| Formula | Case | Theory | Remark | Initial-state contribution to the O 1s binding energy shift from the average over O atoms in the defect-free film [eV] | Initial-state contribution to the O 1s binding energy shift, referenced to the same atom with no defect present [eV] |
|---|---|---|---|---|---|
| amorphous oxide of In and Zn in the atomic ratio 2:1 | O atom (bonded to 2 In and 2 Zn; 3.99 Å from the defect) at an O vacancy with one H 3.3 Å away (charge -1; as H on metal; the missing O was bonded to 3 In and 1 Zn; the metals nearest to the vacant site are In at 1.8 Å, In at 1.9 Å, In at 2.0 Å, In at 3.4 Å and In at 3.5 Å) | DFT-r2SCAN | not checked against measurements; a learned potential made the glass; metals trap two of the electrons, and in HSE06 such forms are almost never as stable as charge +1; without the cell's charged background, about 0.2 eV higher per unit of positive charge; with the core hole its sign may differ | 0.35 | 0.01 |
| amorphous oxide of Ga and Zn in the atomic ratio 1:1 | O atom (bonded to 1 Ga and 2 Zn; 2.82 Å from the defect) at interstitial H (charge -1; as H on metal; nearest metals Zn at 1.6 Å, Zn at 2.2 Å, Zn at 2.4 Å, Zn at 2.8 Å and Ga at 2.8 Å) | DFT-r2SCAN | not checked against measurements; a learned potential made the glass; usually not the lowest form at this charge; includes a lasting rearrangement of the glass; without the cell's charged background, about 0.2 eV higher per unit of positive charge; with the core hole its sign may differ | 0.05 | 0.06 |
| amorphous oxide of In and Ga in the atomic ratio 2:1 | O atom (bonded to 2 In and 1 Ga; 2.72 Å from the defect) at interstitial H (charge -1; as H on metal; nearest metals Ga at 1.6 Å, In at 2.1 Å, In at 2.6 Å, In at 3.2 Å and In at 3.5 Å) | DFT-r2SCAN | not checked against measurements; a learned potential made the glass; usually not the lowest form at this charge; without the cell's charged background, about 0.2 eV higher per unit of positive charge; with the core hole its sign may differ | -0.37 | -0.16 |
| amorphous oxide of In and Ga in the atomic ratio 1:1 | O atom (bonded to 2 In and 1 Ga; 3.07 Å from the defect) at interstitial H (charge -1; as a hydroxyl; nearest metals Ga at 2.6 Å, In at 2.6 Å, In at 2.6 Å, Ga at 3.1 Å and In at 3.2 Å) | DFT-r2SCAN | not checked against measurements; a learned potential made the glass; it may ionize in a larger cell; metals trap two of the electrons, and in HSE06 such forms are almost never as stable as charge +1; includes a lasting rearrangement of the glass; without the cell's charged background, about 0.2 eV higher per unit of positive charge; with the core hole its sign may differ | -0.36 | 0.11 |